Calculated properties

| Crystal | Symmetry | Theory | Result |
|---|---|---|---|
| In3GaAs3Sb | Pm | SOGGA | volume 28.0 Å³ per atom |
| CaZn3O4 | Pm-3m, No. 221 | LDA | hole mass (harmonic mean over directions) 0.805 m_e; shear modulus (Hill average) 85.00 GPa; Young's modulus (Hill average) 219.8 GPa; highest zone-centre vibration of the computed cell 607.5 cm⁻¹; Poisson's ratio (Hill average) 0.293; longitudinal speed of sound in a polycrystal 6.922 km/s |